DFT results

- aqueous [Ru(SO₄)₂(OH)(H₂O)₃]²⁻ ion, octahedral, doublet, ligand bound by 2 sulfuryl O; ligand, in any protonation state: sulfate: ωB97M-V/SMD//B3LYP-D4 with no outer waters lowest Wiberg bond order from Ru to the ligand's sulfuryl O 0.37, highest Wiberg bond order from Ru to the ligand's sulfuryl O 0.43, Wiberg bond order of the Ru–hydroxide bond 0.72, lowest Ru–H2O bond order (Wiberg) 0.29, highest WBI among the Ru–H2O bonds 0.34